Computed values

## monoclinic V2O5 in P21/c, no. 14
r2SCANh results
formation energy: -2.47 eV atom⁻¹
experimental value: V2O5 (Pmmn): formation enthalpy -1551.3 kJ/mol (298 K)

## LiMgMn2GeAs in P4mm
r2SCAN, Reuss's bound at 300 K results
Reuss bulk modulus KR at 300 K (r2SCAN): 53.1 GPa

## rhombohedral BiGeTe2 in R-3m, no. 166
G0W0 from r2SCAN results
excited-electron lifetime at 2 eV from one-shot GW: 4.7 fs
inelastic mean free path (IMFP) of 2 eV electrons from G₀W₀: 4.6 nm
inelastic mean free path (IMFP) of 5 eV electrons from G₀W₀: 2.1 nm
G0W0 hole lifetime at 2 eV: 15.3 fs
hot-hole inelastic mean free path λh at 2 eV from one-shot GW: 13.1 nm

## trigonal MnCrNbO6 in P312, no. 149
HSE06 hybrid DFT results
calculated energy band gap: 2.55 eV